Simulation summary

r²SCAN run on Co substituting for Al at the Σ11 (113)[1-10] symmetric tilt grain boundary in L12 Al3Sc, 0.9 solute atoms per nm² (remark: not checked against measurements; the solute's site lies off the boundary plane) finished: energy of segregation from the same kind of site in bulk Al3Sc to the most stable site (negative if bound) = 0.12 eV
DD-PBE0 on HSE06 geometries run on α-quartz GeO2 [P3121], F on O's site next to F on O's site, charge +1, spin 1/2, about C1 symmetry, nucleus: Ge with 4 O at 1.73 to 1.74 Å, 3.39 Å from the atom with the most spin (remark: this charge is never the stable one) finished: Voronoi spin population of the atom = 0.016 electrons
r²SCAN run on monoclinic HfO2 [P21/c], C on O's site next to La on Hf's site, charge +3, at a 3-fold site of O, C1 symmetry, local vibrational mode: the 3rd highest of 3 (remark: may lie within the host's longitudinal optical band) finished: fractional contribution to the kinetic energy of the mode from one oxygen atom located 1.30 Å from the defect carbon = 0.43, fractional contribution to the kinetic energy of the mode from one oxygen atom located 1.32 Å from the defect carbon = 0.40, fraction of the mode's kinetic energy localized on the defect's C atom = 0.13
r²SCAN+rVV10 run on Pt(111) clean surface, reaction N2H4 → NH2* + NH2* (dissociative adsorption), surface supercell of 1.07 nm² (remark: a structure isn't fully relaxed) finished: R(N-N) in the transition-state geometry, bond broken = 2.20 angstrom, lower bound on the imaginary frequency of the transition state = 149 cm-1